{"formula": "pristine W(110)", "case": "reaction Ru(EtCp)2 → C14H17Ru* + H* (by C-H scission; Ru(EtCp)2 = bis(ethylcyclopentadienyl)ruthenium) at a full inhibitor layer of aniline (bound by aniline → C6H6N* + ½ H2; 2.7 per nm²), less one molecule per cell,, 1.48 nm² cell", "xc": "r²SCAN+rVV10", "remark": "a spectator ligand has slipped on or left its metal; an unconfirmed saddle", "Bader charge of the reacting W atom at the transition state [e]": 0.39, "Bader charge of the reacting C atom at the transition state [e]": -0.46, "Bader charge of the reacting H atom at the transition state [e]": -0.18}
{"formula": "amorphous SiO₂ with 4.1 OH per 100 Å² of surface", "case": "reaction [C7H5O2]* + MoO2Cl2 → Cl* + [C7H5O2]MoO2Cl at a full inhibitor layer of benzoic acid (bound by PhCOOH + OH* → C7H5O2* + H2O; 3.4 per nm²), 1.45 nm² cell", "xc": "ωB97M-V//r²SCAN+rVV10", "remark": "not checked against measurements; a higher saddle may lie on the way; from a constrained structure, not a true saddle; one patch of a glass that a learned potential made; the slab has a lower form", "transition-state energy (relative to the separated reactants) [eV]": 0.82, "activation barrier (from the adsorbed state) [eV]": 1.36}